When NiAl (Pm-3m) (under a constant hydrostatic pressure of 8 GPa, in tension along [111], other stresses relaxed, stress and strain counted from the hydrostatic state) is calculated with DFT-r2SCAN (remark: past the first instability in r2SCAN), the distance between the Ni-Al neighbours that the load stretches most (at 30% tensile strain) is 3.177 Å and the distance between the Ni-Al neighbours that the load stretches most (at 32.5% tensile strain) is 3.238 Å.